Computed values

| formula | symmetry | method | total DOS at the Fermi energy calculated with SOC [per eV per atom] | E_coh (SOC) [eV per atom] |
|---|---|---|---|---|
| CrNiPt14 | P4/mmm | DFT-r2SCAN | 1.30 | 5.11 |